Calculated properties

Within PW91, the (110) surface of zinc-blende cobalt mononitride (6.0 Å film) (remark: doubtful: it includes the strain energy of another functional's geometry) is found to have a specific surface energy of 1.26 J m-2.

Within DFT-PBEsol, the (010) surface of ordered W0.75Mo0.25 (Immm) (8.9 Å film) is found to have a specific surface energy of 3.48 J m-2.